DFT results

HSE run on CdPb₃S₄ (R3̄m), (112̄0) facet, film thickness 4.1 Å finished: ionisation energy = 5.53 eV
r²SCAN run on Co₃LaNi₂ (Cmmm) (remark: doubtful: it includes the strain energy of another functional's geometry) finished: energy of mixing ΔE_mix (reference states: LaNi₅ and LaCo₅, both in space group P6/mmm) = 10.45 meV atom⁻¹
GGA-PBEsol run on PdNiSi4 (R-3m) finished: cell parameter a = 3.941 angstrom, unit cell dimension c = 19.38 angstrom
GGA-PBEsol run on ClOPSb₂ (P4/nmm), (100) facet, film thickness 3.9 Å finished: average nearest-neighbor distance = 2.377 angstrom, geometric slab thickness excluding atomic radii = 2.694 angstrom, closest atom–atom distance = 1.987 angstrom
MACE-MPA-0 (machine-learned potential) run on B3P2N (Cmc21) finished: volume per atom = 10.3 Å³ per atom
r²SCAN run on VWSi4 (Cmmm), (010) surface, 7.8 Å film (remark: doubtful: it includes the strain energy of another functional's geometry) finished: surface energy γ = 2.41 J/m2
GGA-PBE run on Mo₂N₃Ta (Pmm2) finished: bulk modulus = 337 GPa
GGA-PBE run on Al₃As₅Ga₂ (Imm2) finished: cell parameter a = 4.063 angstrom, b = 20.30 angstrom, unit cell dimension c = 5.731 angstrom, density = 4.181 g/cm^3, average nearest-neighbor distance = 2.483 angstrom, closest atom–atom distance = 2.480 angstrom
GGA-PBEsol run on HfTa2C3 (P-3m1), neutral Hf vacancy, 24-atom cell finished: density of electronic states g(E) within roughly 0.4 eV on either side of the Fermi level = 0.258 states/eV per atom
DFT-LDA run on lead sulfide, 2D sheet finished: electron affinity (EA) = 3.23 eV
r2SCAN+D3(BJ) run on BiSbSeTe₂ (Pm), 2D sheet, 1L (remark: doubtful) finished: ionisation energy = 5.19 eV
DFT-LDA run on Ge2PBr (Pmn21) finished: hole effective mass (harmonic mean over directions) = 0.409 m0, G_VRH = 23.13 GPa, E_Hill = 56.36 GPa, Hill-averaged Poisson ratio = 0.218